First-principles data

## OZn, (0001) biaxial strain, ε_∥ = -2.25%, ε_⊥ = 0
HSE06@PBE results
calculated smallest direct gap: 2.664 eV
experiment: unstrained OZn (hexagonal, P63mc): band gap 3.3 eV

## RhCuAl2 [Fm-3m]
DFT-LDA results
remark: without LO-TO splitting
top optical phonon: 318 cm⁻¹

## GaBP2 [R3m]
PET-OMAD-S (machine-learned potential) results
bulk modulus: 109 GPa

## B3 AlP
SCAN results
mean electron mass: 0.32 electron masses

## AlAs, uniaxial strain ε = -3% along [110]
PBEsol on HSE06 bands with spin–orbit coupling results
electron mobility at 300 K (mean over directions): 526.0 cm²/(V s)
electron mobility at 300 K (along the stress): 455.4 cm²/(V s)
electron mobility at 300 K (across the stress, on average): 561.3 cm²/(V s)
hole mobility at 300 K (mean over directions): 358.3 cm²/(V s)
hole mobility at 300 K (along the stress): 763.4 cm²/(V s)
hole mobility at 300 K (across the stress, on average): 155.7 cm²/(V s)
experiment: unstrained AlAs (F-43m): electron mobility 294 cm²/(V s) (300 K, Hall mobility, relatively pure samples), hole mobility 105 cm²/(V s) (300 K, Hall mobility, relatively pure samples)

## NbW3 [P4/mmm]
DFT (PBEsol) results
elastic Debye temperature: 367.5 K

## NbTaW2 [F-43m, cubic]
DFT (PBEsol) results
elastic constant C44: 65.59 GPa
Drude plasma energy (mean over directions): 8.059 eV
resistivity times mean free path, ρλ (mean over directions): 6.442 10⁻¹⁶ Ω m²
Poisson's ratio (Hill average): 0.360
longitudinal speed of sound in a polycrystal: 4.739 km/s
transverse speed of sound in a polycrystal: 2.217 km/s

## antifluorite Li2Se [Fm-3m, cubic]
DFT (PBEsol) results
hole mass (harmonic mean over directions): 0.558 m_e
shear modulus (Hill average): 27.11 GPa
Young's modulus (Hill average): 64.86 GPa
elastic constant C11: 68.92 GPa
elastic constant C12: 18.92 GPa